Simulation summary

Rb₄MoSe₂S₂ in No. 35; GGA-PBE; volume: 36.5 Å^3/atom
Pt₂GeSi in No. 51, (1 0 0) surface plane, t_film = 4.9 Å; optB88-vdW; electronic density of states near the Fermi level (within about 0.2 eV): 0.177 states/eV per atom
CuAg₃Br₄ in No. 215; GGA-PBE; formation energy per atom: -0.40 eV per atom
CoNiSi4 in R-3m, (11-20) surface, 5.7 Å film; GGA-PBEsol; calculated band gap: 0.00 eV
La₂Pd₃PtGa₃Al₃ in No. 156; PET-MAD-S 1.6 (machine-learned potential); B0: 99 GPa
WMoSeTe₃ in No. 156, P(Se), 1 of 4 replaced; MACE-MPA-0 (machine-learned potential) (remark: doubtful: it includes the strain energy of another functional's geometry); substitutional energy: 0.83 eV
zincblende AlAs, (1 1 0) surface plane, t_film = 10.0 Å; HSE06@PBE; calculated lowest direct band-gap energy E_dir: 1.948 eV [experimental value: bulk AlAs (F-43m): smallest direct gap = 3.0 eV (298 K)]
InGaSeTe, Pb(Ga) in a sheet, 1 of 9 replaced; HSE06 hybrid DFT; maximum atom-resolved spin moment: 0.155 μB
IrCoGeSi in No. 4, (1 0 0) surface plane, t_film = 4.6 Å; optB88-vdW; work function Φ: 4.68 eV
GaAlP₂ in No. 160, -2.4% biaxial strain in the (0001) plane ({111} of the parent cubic lattice); GGA-PBEsol; a: 3.765 Å; unit-cell parameter c: 38.27 Å
SiC in No. 194, V(C)⁰, 36-atom host supercell, Si-rich regime; GGA-PBE (remark: doubtful: it includes the strain energy of another functional's geometry); E_f: 2.08 eV
La3ScGe3 in P-6m2; r2SCAN meta-GGA; C44: 40.45 GPa; isotropic Poisson ratio (VRH): 0.287; longitudinal wave speed cL in a polycrystal: 4.186 km s⁻¹; vt (polycrystal): 2.287 km s⁻¹; Debye temperature derived from elastic moduli: 247.3 K